PBE+D3(BJ) predicts that the neutral Li interstitial in ZnO (P4_2/mnm) (+3% biaxial strain in the (001) plane, 32-atom supercell) has a computed maximum gap around the Fermi energy of 0.789 eV and a computed E_gap (HOMO-LUMO) of 0.000 eV. Experiment gives undoped ZnO (P63mc) a band gap of 3.2 eV (bulk).